Computed values

crystal; symmetry; case; theory; calculated smallest direct gap [eV]
(100) K3VO4 surface; I-42m; 13.9 Å thick film; HISS; 4.966
MgLa2HfO6; -; (11-20) film, around 11 angstroms thick, outermost oxygen swapped out for sulfur; HSEsol+SOC; 4.145